{"formula": "Os4ZnSi3", "sg": "P4/mmm", "xc": "r2SCAN", "ρ [g/cc]": 14.77, "E_compound − E_competing phases [meV per atom]": 94, "cohesive energy [eV per atom]": 6.15, "Fermi-level density of states [per eV per atom]": 0.50}
{"formula": "tetragonal Ba2 O6 Sr1 Te1", "sg": "No. 87", "xc": "r2SCAN+rVV10", "ρ [g/cc]": 6.20, "E_compound − E_competing phases [meV per atom]": -45, "cohesive energy [eV per atom]": 5.23}